Calculations on MAX-phase Ti2GaN (10-10) on top of hexagonal AlN (10-10) with r²SCAN+rVV10 with HSE06 band edges (remark: this method failed a lab check: a barrier's change between two metals on one substrate) yield a Schottky barrier height for electrons of 2.61 eV and a Schottky barrier height for holes of 3.04 eV.

Calculations on orthorhombic RuSb2 (010)/tetragonal CdSnP2 (101) with r²SCAN+rVV10 with HSE06 band edges yield a valence band step from CdSnP2 to RuSb2 of 0.466 eV and a conduction band step from CdSnP2 to RuSb2 of -0.211 eV.

Calculations on the tetragonal Ba2Nb5O9 (001)/monoclinic CuAl (001) interface with r²SCAN+rVV10 yield a work of separation (WoS) of 1.49 J/m², a d_min (film–substrate) of 1.88 Å and a CPD of -0.662 eV.

With r²SCAN+rVV10, we obtain for TiNi9Ge2 (P4/mmm, #123) (partner: Cu(001)) a Wad on Cu(001) (r²SCAN+rVV10) of 4.85 J/m² and a ratio of work of adhesion to work of cohesion for the interface with Cu(001) (DFT, r2SCAN+rVV10) of 1.19.

With r²SCAN+rVV10, we obtain for the cubic NaF (100)/monoclinic Sc2Si2O7 (010) interface, lattice match 2 a work of separation (WoS) of 0.911 J/m², a d_min (film–substrate) of 2.09 Å and an interface dipole Δ of -0.837 eV.

Calculations on P4/mmm BaNb7O9(001) on Fm-3m MgO(100) with r²SCAN+rVV10 yield a d_min (film–substrate) of 2.17 Å and an interface dipole Δ of 0.192 eV.

With r²SCAN+rVV10, we obtain for the bcc W (110)/brownmillerite-type Ca2Al2O5 (010) interface (remark: this method failed a lab check: work of separation) a work of separation (WoS) of 1.89 J/m².

Calculations on the antifluorite Na2O (111)/cubic Li2S (111) interface with r²SCAN+rVV10 yield a work of separation (WoS) of 1.16 J/m², a d_min (film–substrate) of 1.90 Å and an interface dipole Δ of -0.963 eV.